P at the Σ5 (210)[001] symmetric tilt grain boundary in bcc W (substituting on the most compressed W site, one solute atom per 0.90 nm²) was studied in r²SCAN (remark: this method missed its lab check; may depend strongly on the coverage), where its solute binding energy relative to a substitutional site in bulk W, negative if bound equals -1.27 eV.